DFT results

Crystal	Space group	Case	Theory	Surface energy [J/m2]
TiV₅C₃(201̄) slab	C2/m	-	r2SCAN+rVV10	3.29
ZrNi₃P₃(001) slab	I4/mmm	spin-paired calculation	r2SCAN	0.92